Simulation summary

crystal	symmetry	system	method	remark	result
α-cristobalite SiO$_2$(101) surface with 4.9 single silanol groups per nm²	-	band of the Si-O stretch of O bonded to Ga and Si (mixed with the Ga-O stretch of O bonded to Ga and Si; one mode per cell) at the reacting site before the step Ga-O-H* + HfCl4 → Ga-O-HfCl3* + HCl (earlier: GaMe3 binds at O-H and loses Me as CH4, then H2O replaces the grafted group's Me with OH, releasing CH4 (twice)), 1.6 nm² supercell	PBEsol	another conformer than in r2SCAN+rVV10	average length of the stretching bonds 1.603 Å
Ge(100)-(2×1) with one OH and one H on each dimer (OH all on the same side of the row) and adsorbed XeF$_2$	-	coverage 0.78 per nm², reacted: split into Xe (unbound) and 2 × F (on Ge), 2 Xe-F bonds opened	r²SCAN+rVV10	not checked against measurements; other products may be lower	reactive adsorption energy E$_{ads}$ vs. gas-phase adsorbate (more negative = stronger binding) -5.56 eV
polar orthorhombic (Pca21) ZrO$_2$ with Lu on 6.25% of the cation sites and compensating vacancies on 1.56% of the O sites	-	(001) layer under equibiaxial strain of +2%, one Zr$_{30}$Lu$_2$O$_{63}$ special quasi-random cell, domain-wall-free switching with interchange of spacer and polar sublayers	PBEsol	not checked against measurements	relative energy of the reversed state (initial state = 0, dopants not redistributed) 8.0 meV per formula unit; half of the polarisation reversal 2P_s along the c-axis 42.2 μC cm⁻²
a-InGaO (In:Ga = 1:1)	-	O atom (neighbours Ga at 1.87 Å (which has 4 O), Ga at 1.97 Å (4 O), In at 2.29 Å (5 O), In at 2.54 Å (6 O); 3.96 Å from the defect) at an O vacancy holding one H (charge 0; as H on metal; the missing O was bonded to 3 In and 1 Ga; nearest metals Ga at 1.7 Å, In at 2.2 Å, In at 2.7 Å, In at 2.8 Å and Ga at 3.5 Å)	HSE06 on r²SCAN geometries	a learned potential made the glass; this form is never the stable one in HSE06	s-channel spin population in the atom's projector augmented-wave sphere 0.009 electrons; n$_p$↑ − n$_p$↓ within the atomic PAW sphere 0.063 electrons
N dangling bond (backed by three Ga) near the interface of Si$_3$N$_4$ on GaN(1-100)	-	z = 0.8 Å into GaN, with z = 0 at interface 1	HISS	one site in one model; shallow levels aren't counted; the carrier is trapped on other atoms nearby	stable charge state at the VBM of GaN 1 e; equilibrium charge state with E$_F$ at the conduction band edge of GaN -1 e
Ta(CH$_3$O)$_5$(NH$_2$)* → Ta(CH$_3$O)$_5$(NH)* + H* on the N-terminated ε-TaN(10-11) surface	-	-	r²SCAN+rVV10//rev-vdW-DF2	the same calculation in rev-vdW-DF2 missed its lab check	E$_{TS}$ − E$_{IS}$, with the adsorbed reactant as initial state 1.29 eV
ZnS	P63mc	wurtzite structure, in shear on (0001) along [1-100], other stresses relaxed	PBEsol	-	true (Cauchy) shear stress when sheared by 21% 4.89 GPa; true (Cauchy) shear stress when sheared by 24.5% 5.26 GPa; true (Cauchy) shear stress when sheared by 28% 5.45 GPa; true (Cauchy) shear stress when sheared by 31.5% 5.41 GPa; true (Cauchy) shear stress when sheared by 35% 4.65 GPa
reaction Ru(dmbd)(CO)3* → Ru(CH3C(CH)C(CH2)CH3)(CO)3* + H* on Ru(10-15) precovered with 11.8 H per nm²	-	1.69 nm² cell, dmbd: 2,3-dimethylbutadiene	harmonic transition-state theory on optB88-vdW//rev-vdW-DF2	the same calculation in rev-vdW-DF2 missed its lab check on clean surfaces' barriers; an adsorbed state may be short-lived; it may split as it lands; may be too fast, as any rise to the separated fragments isn't counted	log10(k$_f$/s⁻¹) at 200 °C 3.4; log10(k$_f$/s⁻¹) at 300 °C 4.9; log10(k$_f$/s⁻¹) at 400 °C 6.0